Calculated properties

## the reaction CHCCHC* → 2 CHC* on Ru(10-15)
optB88-vdW//rev-vdW-DF2 results
remark: the same calculation in rev-vdW-DF2 missed its lab check
barrier height from the adsorbed reactant to the transition state: 1.09 eV

## H-transfer step from adsorbed SiHBr₃ to the Mo(110) surface, SiHBr₃* → SiBr₃* + H*
RPBE//rev-vdW-DF2 results
remark: it probably has a faster way to split; the saddle is mainly another motion than the bond's breaking; further bonds break past the saddle; the reactant is unbound in this method, so this means little; the top lies below the separated reactants or products
barrier height from the adsorbed reactant to the transition state: -0.17 eV